Crystal; Symmetry; Functional; Magnetic moment per atom [μ_B/atom]
NaMoO6I; P21212, No. 18; r2SCAN+rVV10; 0.00